crystal & symmetry & case & method & result \\
\hline
SnS (tin monosulfide) & - & nanosheet, in-plane ε_xx = ε_yy = +1.5% & LDA & elastic strain energy 2.895 meV atom⁻¹; mean in-plane 2D stress (positive = tensile) 0.775 N/m \\
tetragonal ordered Ga₀.₈₇₅Al₀.₁₂₅P & P4̄m2 & ε_biax = +1.2% in the (001) plane & GGA-PBEsol & (001) out-of-plane strain -1.105 % \\